DFT results

Cu5O2(AsO4)2 (space group P-1), (110) surface by r2SCAN+U -> surface energy 0.53 J/m2
TiSi26C27 (space group F-43m), (110) surface by DFT (r2SCAN) (remark: may be polar) -> surface energy 3.04 J/m2
triclinic Al2Pd13 (1 -2 1) surface (space group #2) by DFT (PBEsol) -> surface energy 1.66 J/m2
monoclinic SnCdAg2SeS3 (0 1 0) surface (space group #8) by r2SCAN+rVV10 (remark: perhaps lowered by a distortion) -> surface energy 0.57 J/m2
orthorhombic Pd2Te (1 1 1) surface (space group #62) by DFT (r2SCAN) (remark: perhaps lowered by a distortion) -> surface energy 0.37 J/m2
NaCl-type ScO (1 0 0) surface by DFT (r2SCAN) -> surface energy 1.08 J/m2
hexagonal W8Sn5O22 (0001) surface (space group #176) by DFT (r2SCAN) (remark: may be polar) -> surface energy 1.08 J/m2
trigonal Y6BaSi3B6O24F2 (02-21) surface (space group #156) by DFT (r2SCAN) (remark: may be polar) -> surface energy 1.49 J/m2
rhombohedral FeCuO3 (01-12) surface (space group #148) by r2SCAN+U -> surface energy 1.34 J/m2
monoclinic OsGd2 (1 0 0) surface (space group #11) by r2SCAN+rVV10 (remark: perhaps lowered by a distortion) -> surface energy 1.18 J/m2
tetragonal Ag2PdY (0 0 1) surface (space group #139) by DFT (r2SCAN) -> surface energy 1.19 J/m2
cubic InGd3N (2 1 1) surface (space group #221) by DFT (r2SCAN) -> surface energy 1.28 J/m2
rhombohedral Zr4YN5 (10-17) surface (space group #166) by DFT (r2SCAN) -> surface energy 1.78 J/m2
orthorhombic AuRh3La4 (1 1 1) surface (space group #25) by DFT (r2SCAN) -> surface energy 0.83 J/m2
tetragonal BeMg3S4 (1 0 3) surface (space group #121) by DFT (r2SCAN) -> surface energy 0.76 J/m2
orthorhombic ZnNa2F4 (0 1 1) surface (space group #55) by DFT (r2SCAN) -> surface energy 0.63 J/m2
Zr2Si (space group I4/mcm), (001) surface by DFT (PBEsol) -> surface energy 2.23 J/m2
tetragonal Al2Ga2La (1 0 3) surface (space group #139) by DFT (r2SCAN) -> surface energy 0.82 J/m2
monoclinic SmSb3Se6 (2 0 1) surface (space group #11) by r2SCAN+rVV10 -> surface energy 0.37 J/m2
cubic GaHo (2 2 1) surface (space group #221) by DFT (r2SCAN) -> surface energy 1.21 J/m2
monoclinic LaAsO3 (1 0 1) surface (space group #11) by DFT (r2SCAN) -> surface energy 0.51 J/m2
In4Se3S2 (space group C2/m), (20-1) surface by r2SCAN+rVV10 -> surface energy 0.36 J/m2
orthorhombic Na3YC3O9 (0 1 1) surface (space group #40) by r2SCAN+rVV10 -> surface energy 0.69 J/m2
tetragonal GaInMgTe4 (1 0 1) surface (space group #82) by DFT (r2SCAN) (remark: may be polar) -> surface energy 0.37 J/m2